DFT results

formula & space group & case & functional & remark & minimum Sc–N distance at maximum stress among atoms that are neighbors in the unstrained crystal [angstrom] & length of the longest original Sc–N bond at the stress maximum [angstrom] \\
\hline
cubic scandium(III) nitride & Fm$\bar{3}$m, no. 225 & under [100] uniaxial tensile stress & DFT-r2SCAN & past the first instability in r2SCAN & 2.19 & 2.70 \\